DFT results

We ran DFT (r2SCAN) on HfO2 in the polar orthorhombic Pca2_1 structure with Al replacing 6.25% and Sc replacing 6.25% of the cations, charge-balanced by vacancies on 3.12% of the O sites (zero stress, single Hf28Al2Sc2O62 SQS, single domain, axis 1 ∥ long axis, axis 3 ∥ P (fluorite reference)) (remark: not checked against measurements; functionals disagree widely) and found that its piezoelectric strain coefficient d33,f of a laterally clamped film, along c is 1.75 pm/V.
We ran r²SCAN+rVV10 on wurtzite GaN with Ca on 8.33% of the cation sites and Hf on 8.33% of the cation sites (stress-free, one quasi-random Ga40Ca4Hf4N48 cell) (remark: not checked against measurements) and found that its a-axis lattice constant is 3.262 angstrom and its lattice constant c is 5.223 angstrom.
When the 30° Shockley partial in C [Fd-3m] (Burgers vector 1/6⟨112⟩, line along ⟨110⟩, glide plane (111), core structure: glide set, with its core atoms paired along the line, dipole array with cores 11 Å apart) is calculated with dielectric-dependent r²SCAN hybrid on r²SCAN geometries (remark: not checked against measurements), the E_core + Eel + ESF per unit length of dislocation is 1.631 eV/Å.
We ran hybrid DFT (HSE06) on Si(i) in B4C [Cm] (remark: a lower state may be missing; the host's gap may be too narrow; this method missed its lab check) and found that its (4+/2+) defect level above the top of the valence band is 0.73 eV and its (4+/2+) defect level below the bottom of the conduction band is 3.07 eV.
When NEt3 adsorbed on Si(100)-(2×1), with one OH and one H on each dimer, and every OH on the same side of the row (molecularly adsorbed at 0.85 per nm²) is calculated with r²SCAN+rVV10, the net atoms-in-molecules (Bader) charge on the adsorbate is 0.10 e and the ΔE_vac on adsorption is -0.53 eV.
We ran DFT (LDA) on Hf0.5Zr0.5O2:Ge (Pca2₁, Ge on 6.25% of cation sites) (coherent with the (001) plane of the polar phase at +1% biaxial strain, in its own most stable orientation, one SQS supercell (Hf15Zr15Ge2O64)) (remark: not checked against measurements) and found that its pseudocubic lattice parameter, shortest axis is 4.950 angstrom, its middle pseudocubic lattice parameter is 5.027 angstrom and its longest edge of the pseudocubic cell is 5.266 angstrom.
When an O atom (in C3H9O3Si; bonded to 2 O) of the adsorbed product of the step O-SiMe3* + O3 → O-SiMe2(CH2-OOOH)* (earlier: SiMe3(NMe2) binds at O-H and loses NMe2 as HNMe2) on (101)-oriented α-cristobalite SiO2 with a single-silanol surface concentration of 4.9 × 10¹⁴ cm⁻² (θ = 0.61 nm⁻²) is calculated with r²SCAN ΔSCF on r²SCAN+rVV10 geometries (remark: not checked against measurements; the product may have lower forms; less sure, as electrons probably drifted into a level that the hole pulls down), the core-level O 1s binding-energy shift (relative to O bonded to 2 O in gaseous O3) is -6.80 eV and the final-state (screening) part of the O 1s shift (relative to O bonded to 2 O in gaseous O3) is -2.26 eV.
When the reaction SiH4(g) + H* → SiH3* + H2(g) (exchange with a surface group; the molecule's Si atom gives one of its own H atoms to the leaving group, and takes the surface's) at a surface Si atom on H-passivated Si0.75Ge0.25(001)-(2×1) strained to the Si lattice constant (−1.0%) (2.36 nm² slab cell) is calculated with ωB97M-V//r²SCAN+rVV10 (remark: not checked against measurements; one random arrangement of the alloy), the activation energy from the adsorbed state is 2.50 eV, the saddle-point energy relative to the separated reactants is 2.23 eV, the backward barrier from the adsorbed products is 2.36 eV and the effective energy barrier including the desorption step (largest climb from any state to any later state) is 2.50 eV.
We ran r²SCAN+rVV10 on the etch step (*Ge)(*GeH)(*Si)Si(OH) + HF(g) → (*GeH)(*Si)SiF(OH) + *GeH (HF breaking the Si-Ge back bond) on Si0.5Ge0.5(100) surface with OH on the Si atom and H on the Ge atom of every dimer, on alternating sides of the dimer row (initial coordination shell of Si: O at 1.66 Å, Si at 2.36 Å, two Ge at 2.39 and 2.47 Å, rupture of the 2.39 Å bond, supercell area 1.22 nm²) (remark: one random arrangement of the alloy) and found that its ΔZPE‡ (relative to the adsorbed state) is -0.14 eV, its ZPE correction to ETS (referenced to the separated reactants) is -0.06 eV, its ZPE(adsorbed reactant state) − ZPE(separated reactants) is 0.08 eV and its ZPE correction to the reaction energy (separated reactants → product) is 0.03 eV.
When Ge(Al) in MgAl2O4 spinel [Fd-3m] is calculated with DD-RSH-CAM (remark: the host's gap may be too wide; this method missed its lab check), the (1+/1-) defect level above the top of the valence band is 7.16 eV and the (1+/1-) defect level below the bottom of the conduction band is 2.08 eV.
When InP (F-43m) with Se on 3.7% of the P sites (7.3×10²⁰ cm⁻³) (periodic array of neutral dopants, at the undoped r2SCAN+rVV10 lattice, no spin-orbit coupling) is calculated with TASK on r²SCAN geometries (remark: the same calculation in HSE06 missed its lab check; the Fermi level is uncertain; the sampled k-points may miss some valleys), the Fermi energy EF above the valence-band maximum (VBM) is 2.554 eV and the energy upshift ΔE of the fundamental absorption edge is 0.821 eV.
We ran PBEsol on HSE06 geometries on Va(Ge) in rutile GeO2 (charge -2, spin 1, about Ci symmetry, nucleus: O with 2 Ge at 1.77 to 1.78 Å, 2.77 Å from the atom with the most spin, mean of 2 alike) and found that its ¹⁷O A_iso is -5.21 MHz, its anisotropic ¹⁷O hyperfine coupling constant b (A∥ = a + 2b) is -4.92 MHz and its integrated spin magnetization in the atom's Voronoi volume is 0.076 electrons.